Simulation summary

formula  space group  method  EFG tensor eigenvalue V<sub>zz</sub> for Sc [×10²¹ V/m²]  (V<sub>xx</sub> − V<sub>yy</sub>)/V<sub>zz</sub> at the Sc site  unsigned quadrupole coupling constant (QCC) of Sc [MHz]  highest zero-field quadrupole resonance frequency of the Sc nuclei [MHz]  EFG tensor eigenvalue V<sub>zz</sub> for Ti [×10²¹ V/m²]  (V<sub>xx</sub> − V<sub>yy</sub>)/V<sub>zz</sub> at the Ti site
Co<sub>9</sub>Ti<sub>2</sub>Sc  R-3m  r2SCAN  3.07  0.01  16.3  3.50  1.74  0.12